First-principles data

WPt5 (010) (space group Cmmm), 11.7 Å thick by DFT-PBEsol → density of states within about 0.2 eV of the Fermi level 1.100 states/eV per atom